## low-density amorphous InGaZnO4 (4.75 g/cm³), In atom (neighbours O at 2.03, 2.12 and 2.17 Å; H at 1.71 Å; nearest metal Zn at 3.03 Å; 1.71 Å from the defect) at an O vacancy holding two H (charge 0; as two H on metals; the missing O was bonded to 2 In and 1 Zn; nearest metals In at 2.1 Å, In at 2.5 Å, Zn at 2.5 Å, Zn at 2.6 Å and Zn at 3.7 Å)
r²SCAN ΔSCF results
remark: not checked against measurements; a learned potential made the glass
In 3d core-level binding energy shift relative to the In average in the defect-free film: 0.24 eV